Within r2SCAN meta-GGA, Hg on the Zn site in ZnCd3Se4 in P-43m (1 of 4 replaced) is found to have an energy of substitution of 1.17 eV.
Within r2SCAN+D3(BJ)-ATM, I substituting for Se (site 1 of 2) in BeCdSe2 in Pna21 (1 in 16) (remark: doubtful: it includes the strain energy of another functional's geometry) is found to have an energy of substitution of 2.30 eV.
Pt on the Ni site in MnNiN2 in I-42d (1 of 8 replaced) was studied in SevenNet-0 (machine-learned potential), where its energy of substitution equals 1.02 eV.
Within r2SCAN meta-GGA, C substituting for O in Ca3SiO in Imma (1 in 6) is found to have an energy of substitution of 8.28 eV.
Within MACE-MPA-0 (machine-learned potential), Co substituting for Ru in NbRu2Al in Fm-3m (1 in 16) is found to have an energy of substitution of 0.67 eV.
Within DFT (PBEsol), In on the Zn site in Ta4ZnC2P in P-6m2 (1 of 4 replaced) is found to have an energy of substitution of -0.16 eV.
Within HSE06 hybrid DFT, Se on the Cl site (site 2 of 3) in Na4AgCl5 in C2/m (1 of 15 replaced) is found to have an energy of substitution of 3.28 eV.
Within MACE-MPA-0 (machine-learned potential), Fe on the Mn site in Y2MnSe4 in I4_1/amd (1 of 4 replaced) is found to have an energy of substitution of 1.31 eV.
Within HSE06 hybrid DFT, Ag on the Ir site (next to 2 Fe, 8 Ir and 2 Pt) in FeIr6Pt in P4/mmm (1 of 24 replaced) is found to have an energy of substitution of 1.12 eV.
Na on the W site in epsilon-Fe2N-type ditungsten carbide (1 of 18 replaced) was studied in vdW-DF-C09 (remark: doubtful: it includes the strain energy of another functional's geometry), where its energy of substitution equals 1.92 eV.
Pb substituting for Sn in a sheet of Hf2SnSe6 (1 in 4) was studied in r2SCAN+rVV10 (remark: doubtful: it includes the strain energy of another functional's geometry), where its energy of substitution equals 1.04 eV.
Within MACE-MPA-0 (machine-learned potential), As on the Ge site in FeAl6Ge2 in P31m (1 of 12 replaced) is found to have an energy of substitution of -0.47 eV.
P substituting for As in a sheet of InAsS3 (1 in 4) was studied in MACE-MPA-0 (machine-learned potential), where its energy of substitution equals 0.28 eV.
Within r2SCAN meta-GGA, a substitutional Rh atom in hcp iron in P6_3/mmc (1 of 36 replaced) (remark: doubtful: it includes the strain energy of another functional's geometry) is found to have an energy of substitution of -4.59 eV.
Se on the F site in Cs3SO4F in P-43m (1 of 4 replaced) was studied in r2SCAN meta-GGA, where its energy of substitution equals 6.04 eV.
Within r2SCAN meta-GGA, Zn on the Cu site in La2Pd2Cu in C2/m (1 of 6 replaced) is found to have an energy of substitution of -0.57 eV.